Computed values

compound, case, functional, remark, projectile depth at 1.3 fs [Å], projectile depth at 15.6 fs [Å], projectile depth at 28.6 fs [Å], projectile depth at 44.2 fs [Å], projectile depth at 62.4 fs [Å], projectile depth at 80.6 fs [Å]
(0001)-oriented graphite, "one impact of a neutral 5 eV Ar atom, angle to normal: 45°, impact parameters: 1.42 Å and 0.43 Å (two top-layer C atoms), slab temperature: 0 K, depth origin: topmost host atom, positive downward", r2SCAN molecular dynamics, "one trajectory, not a mean", -3.30, -2.81, -2.40, -2.07, -2.04, -2.24